{"compound": "Ba₆Sb₃O₂", "space_group": "C2/m", "method": "r2SCAN", "net magnetization [μ_B/atom]": 0.00}